Simulation summary

surface dissociation step CO(ad) → C(ad) + O(ad) on Al3Sc(111), Al/Sc termination / harmonic transition-state theory on optB88-vdW//rev-vdW-DF2 (remark: the same calculation in rev-vdW-DF2 missed its lab check on barriers; an adsorbed atom has sunk below the surface; no saddle, as the path falls straight to the products) / log10 of the backward rate constant in site⁻¹ s⁻¹ at 300 °C and unit coverages -12.4
reaction TiI4* + H* → TiI3* + HI* on the N/Ti-terminated TiN(100) surface / harmonic transition-state theory on r2SCAN+rVV10//rev-vdW-DF2 (remark: the same calculation in rev-vdW-DF2 missed its lab check on barriers; a lower path, on which other bonds change too, may exist; DFT didn't follow the whole path) / log10 of the backward rate constant in site⁻¹ s⁻¹ at 300 °C and unit coverages 8.7
surface reaction BBB_ads → B2_ads + B_ads on NiSi(111), Ni/Si termination / harmonic transition-state theory on r2SCAN+rVV10//rev-vdW-DF2 (remark: the same calculation in rev-vdW-DF2 missed its lab check on barriers; the saddle has no imaginary mode on a rigid slab; the barrier may be too low, as DFT didn't follow the whole path) / log10 of the backward rate constant in site⁻¹ s⁻¹ at 300 °C and unit coverages 3.2
dissociation of adsorbed SiI into adsorbed I and Si on the Ni-terminated δ-Ni2Si(100) surface (lattice parameters b < a < c) / harmonic transition-state theory on rev-vdW-DF2 (remark: this method missed its lab check on barriers; the surface itself rearranges) / log10 of the backward rate constant in site⁻¹ s⁻¹ at 300 °C and unit coverages 6.4
SiH2OH(ads) → SiH2(ads) + OH(ads) on hexagonal MoSi2(10-11) (Si termination) / harmonic transition-state theory on rev-vdW-DF2 (remark: this method missed its lab check on barriers) / log10 of the backward rate constant in site⁻¹ s⁻¹ at 300 °C and unit coverages 10.1
decomposition of adsorbed NO to adsorbed atomic N and O on silicon-terminated PtSi(011) (b < a < c axis convention) / harmonic transition-state theory on RPBE//rev-vdW-DF2 (remark: the surface itself rearranges) / log10 of the backward rate constant in site⁻¹ s⁻¹ at 300 °C and unit coverages -5.2
conversion of an adsorbed C5 ring to adsorbed CCCCC on Rh(211), ring-C5: a ring of bare carbon atoms / harmonic transition-state theory on optB88-vdW//rev-vdW-DF2 (remark: the same calculation in rev-vdW-DF2 missed its lab check on barriers) / log10(k_−1/s⁻¹), reverse step, T = 300 °C -3.3
the reaction IrCl* → Ir* + Cl* on Ir(111) precovered with 16.5 Si per nm², 1.03 nm² cell / harmonic transition-state theory on optB88-vdW//rev-vdW-DF2 (remark: the same calculation in rev-vdW-DF2 missed its lab check on clean surfaces' barriers; the surface itself rearranges; the layer has a lower arrangement that the search missed; the saddle has no imaginary mode on a rigid slab; counts from the reactant's rearranged layer; the top may be too high, as its layer is in a higher form than the reactant's; the layer is metastable) / log10 of the backward rate constant in site⁻¹ s⁻¹ at 300 °C and unit coverages 1.6
surface reaction AlFI2_ads → AlFI_ads + I_ads on NiAl(110), Al/Ni termination / harmonic transition-state theory on rev-vdW-DF2 (remark: this method missed its lab check on barriers) / log10 of the backward rate constant in site⁻¹ s⁻¹ at 300 °C and unit coverages 10.4 / log10 of the reaction probability per gas-surface collision at 300 °C 0.0
SiH3CH3* → CH3* + SiH3* on Cu(111) / harmonic transition-state theory on RPBE//rev-vdW-DF2 (remark: a lower path, on which other bonds change too, may exist) / log10 of the backward rate constant in site⁻¹ s⁻¹ at 300 °C and unit coverages 2.0 / log10 of the reaction probability per gas-surface collision at 300 °C -22.0
the reaction NH3* + F* → NH2* + HF* on Mo/N-terminated β-Mo2N(001) / harmonic transition-state theory on RPBE//rev-vdW-DF2 / log10 of the backward rate constant in site⁻¹ s⁻¹ at 300 °C and unit coverages 11.3
elementary step Ru(C2H5)Cl3(ads) + H(ads) → RuCl3(ads) + C2H6(ads) on the Al-terminated (100) surface of RuAl / harmonic transition-state theory on optB88-vdW//rev-vdW-DF2 (remark: the same calculation in rev-vdW-DF2 missed its lab check on barriers; a bond is so stretched that an adsorbate may be little more than its pieces) / log10 of the backward rate constant in site⁻¹ s⁻¹ at 300 °C and unit coverages 8.2
Langmuir–Hinshelwood reaction between Al(CH3CH(CH2)CH3)3* and TiI4* giving Al(CH3CH(CH2)CH3)3I* and TiI3* on an Al-terminated γ-TiAl(110) slab / harmonic transition-state theory on rev-vdW-DF2 (remark: this method missed its lab check on barriers; the program warned about an electronic state; close to its periodic image, so may depend on the cell's size; only an estimate, as no saddle converged) / log10 of the backward rate constant in site⁻¹ s⁻¹ at 300 °C and unit coverages -0.7
elementary step Al(N(CH3)2)2* + CoCl2* → Al(N(CH3)2)2Cl* + CoCl* on CoAl(110) with mixed Al/Co termination / harmonic transition-state theory on rev-vdW-DF2 (remark: this method missed its lab check on barriers; the program warned about an electronic state) / log10 of the backward rate constant in site⁻¹ s⁻¹ at 300 °C and unit coverages 4.2
reaction MoHO2I* + H* → MoO2I* + H2* on the Mo(110) surface / harmonic transition-state theory on r2SCAN+rVV10//rev-vdW-DF2 (remark: the same calculation in rev-vdW-DF2 missed its lab check on barriers; a bond is so stretched that an adsorbate may be little more than its pieces; only an estimate, as no saddle converged) / log10 of the backward rate constant in site⁻¹ s⁻¹ at 300 °C and unit coverages 10.0
reaction C2* → 2 C* on Si-terminated HfSi(210) (axes b < c < a) / harmonic transition-state theory on optB88-vdW//rev-vdW-DF2 (remark: the same calculation in rev-vdW-DF2 missed its lab check on barriers; the surface itself rearranges; the saddle has no imaginary mode on a rigid slab; a lower minimum than the products' lies just after the saddle) / log10 of the backward rate constant in site⁻¹ s⁻¹ at 300 °C and unit coverages 10.1
elementary step SiF3I* + * → SiF3* + I* on CoSi2(111) with Si termination / harmonic transition-state theory on RPBE//rev-vdW-DF2 / log10 of the backward rate constant in site⁻¹ s⁻¹ at 300 °C and unit coverages -2.3 / log10 of the reaction probability per gas-surface collision at 300 °C -11.9
SiH2I2* dissociation to SiH2I* + I* on Si-terminated RhSi(011), a MnP-type structure indexed with b < a < c / harmonic transition-state theory on RPBE//rev-vdW-DF2 (remark: it probably has a faster way to split) / log10 of the backward rate constant in site⁻¹ s⁻¹ at 300 °C and unit coverages -4.4 / log10 of the reaction probability per gas-surface collision at 300 °C -12.4
chlorine transfer from adsorbed Ta(NH)Cl5 to the N-terminated ε-TaN(10-11) surface to form adsorbed Ta(NH)Cl4 / harmonic transition-state theory on RPBE//rev-vdW-DF2 (remark: a bond is so stretched that an adsorbate may be little more than its pieces) / log10 of the backward rate constant in site⁻¹ s⁻¹ at 300 °C and unit coverages -9.4
reaction TiCp2* → Ti(cyclo[CCHCHCHCH])(Cp)* + H* on Al-terminated Al3Ti(110) / harmonic transition-state theory on RPBE//rev-vdW-DF2 (remark: the barrier may be too low, as DFT didn't follow the whole path) / log10 of the backward rate constant in site⁻¹ s⁻¹ at 300 °C and unit coverages 3.0
elementary step Si3H8(ads) + Cl(ads) → SiH3SiH2SiH2(ads) + HCl(ads) on the Si-terminated (110) surface of Mo5Si3 / harmonic transition-state theory on RPBE//rev-vdW-DF2 (remark: a bond is so stretched that an adsorbate may be little more than its pieces; only an estimate, as no saddle converged; a reactant or product has no intact minimum) / log10 of the backward rate constant in site⁻¹ s⁻¹ at 300 °C and unit coverages 10.3
elementary step TaHCl4* + * → TaCl4* + H* on Al3Ta(110) with Al termination / harmonic transition-state theory on r2SCAN+rVV10//rev-vdW-DF2 (remark: the same calculation in rev-vdW-DF2 missed its lab check on barriers; the program warned about an electronic state) / log10 of the backward rate constant in site⁻¹ s⁻¹ at 300 °C and unit coverages 8.5
surface reaction AlH2I_ads → AlH2_ads + I_ads on RhAl(110), Al/Rh termination / harmonic transition-state theory on optB88-vdW//rev-vdW-DF2 (remark: the same calculation in rev-vdW-DF2 missed its lab check on barriers; the barrier may be far too high, as the path may not begin at the reactant's lowest pose; the saddle is mainly another motion than the bond's breaking) / log10 of the backward rate constant in site⁻¹ s⁻¹ at 300 °C and unit coverages 5.8 / log10 of the reaction probability per gas-surface collision at 300 °C 0.0
dissociation of adsorbed AlBr2 into adsorbed AlBr and Br on W(110) / harmonic transition-state theory on optB88-vdW//rev-vdW-DF2 (remark: the same calculation in rev-vdW-DF2 missed its lab check on barriers; the barrier may be far too high, as the path may not begin at the reactant's lowest pose; the path may not begin at the reactant's pose; the saddle is mainly another motion than the bond's breaking) / log10 of the backward rate constant in site⁻¹ s⁻¹ at 300 °C and unit coverages 6.0
Cl transfer from adsorbed SiCl3OCH(CH3)2 to the Si/Ti-terminated C54-TiSi2(131) surface (unit cell with a < b < c) to give SiCl2OCH(CH3)2* and Cl* / harmonic transition-state theory on RPBE//rev-vdW-DF2 / log10 of the backward rate constant in site⁻¹ s⁻¹ at 300 °C and unit coverages -9.7 / log10 of the reaction probability per gas-surface collision at 300 °C -10.3
reaction Co(CH2CHCH2)* → Co* + CH2CHCH2* on Co/Si-terminated CoSi(100) precovered with 8.5 SiCl per nm², 1.17 nm² cell / harmonic transition-state theory on optB88-vdW//rev-vdW-DF2 (remark: the same calculation in rev-vdW-DF2 missed its lab check on clean surfaces' barriers; the layer rearranges into a higher form than its reference, and a lower one may exist; the program warned about an electronic state; an adsorbed state may be short-lived; the search may have missed a lower arrangement of the layer; a lower path may have been missed; no saddle, and the path may rise further) / log10 of the backward rate constant in site⁻¹ s⁻¹ at 300 °C and unit coverages 7.3
reaction AlH2(EtCp)* → AlH2* + (EtCp)* on Al/Ir-terminated IrAl(110) / harmonic transition-state theory on r2SCAN+rVV10//rev-vdW-DF2 (remark: the same calculation in rev-vdW-DF2 missed its lab check on barriers; a bond is so stretched that an adsorbate may be little more than its pieces; the path may rise further; only an estimate, as no saddle converged) / log10 of the backward rate constant in site⁻¹ s⁻¹ at 300 °C and unit coverages 5.8
surface reaction SiHCl2_ads → SiCl2_ads + H_ads on Ti5Si3(0001), Si/Ti termination / harmonic transition-state theory on RPBE//rev-vdW-DF2 (remark: the program warned about an electronic state; its magnetic state may differ from rev-vdW-DF2's) / log10 of the backward rate constant in site⁻¹ s⁻¹ at 300 °C and unit coverages 1.9
loss of one Cl atom from adsorbed WO2Cl to the surface, forming WO2* and Cl*, on Si-terminated WSi2(112) in the tetragonal phase / harmonic transition-state theory on r2SCAN+rVV10//rev-vdW-DF2 (remark: the same calculation in rev-vdW-DF2 missed its lab check on barriers; the surface itself rearranges; the saddle has no imaginary mode on a rigid slab) / log10 of the backward rate constant in site⁻¹ s⁻¹ at 300 °C and unit coverages 7.6
elementary step SiClI3* + * → SiClI2* + I* on TaSi2(10-12) with Si termination / harmonic transition-state theory on optB88-vdW//rev-vdW-DF2 (remark: the same calculation in rev-vdW-DF2 missed its lab check on barriers; the surface itself rearranges) / log10 of the backward rate constant in site⁻¹ s⁻¹ at 300 °C and unit coverages -2.1
reaction Si2H6* → 2 SiH3* on Si-terminated ZrSi2(021) (axes c < a < b) / harmonic transition-state theory on rev-vdW-DF2 (remark: this method missed its lab check on barriers; DFT didn't follow the whole path) / log10 of the backward rate constant in site⁻¹ s⁻¹ at 300 °C and unit coverages -3.7 / log10 of the reaction probability per gas-surface collision at 300 °C -0.5
the reaction SiCl3N(C(CH3)(NCH3))(CH3)* → SiCl2N(C(CH3)(NCH3))(CH3)* + Cl* on Ru/Si-terminated CsCl-type RuSi(110) / harmonic transition-state theory on r2SCAN+rVV10//rev-vdW-DF2 (remark: the same calculation in rev-vdW-DF2 missed its lab check on barriers) / log10 of the backward rate constant in site⁻¹ s⁻¹ at 300 °C and unit coverages -5.7 / log10 of the reaction probability per gas-surface collision at 300 °C -7.6